Within HSE06, the Si₂N dangling-bond center near the Si(001)–Si2N2O interface after H addition (depth in a-Si2N2O = 4.6 Å, relative to interface 1) (remark: one site in one model; a lower structure may be missing; not checked against measurements) is found to have a binding energy (positive if bound) relative to interstitial H 4.5 Å into the amorphous Si2N2O (Fermi level at the VBM of Si) of 0.75 eV, a binding energy (positive if bound) relative to interstitial H 4.5 Å into the amorphous Si2N2O (Fermi level at mid-gap of Si) of 0.75 eV and a binding energy (positive if bound) relative to interstitial H 4.5 Å into the amorphous Si2N2O (Fermi level at the CBM of Si) of 0.75 eV.